{"formula": "baddeleyite-type HfO₂", "case": "Mg_{Hf}–Sc_{Hf} center, minimum-energy configuration at every charge state", "xc": "DD-r2SCAN", "remark": "the pair may not be bound; its two charges lie on unlike sites or axes; not checked against measurements", "(−/3−) CTL above the VBM [eV]": 2.02, "pressure coefficient of the energy separation from the VBM up to the (-1/-3) level [meV/GPa]": 14, "d[EC − ε(-1/-3)]/dP [meV/GPa]": -6}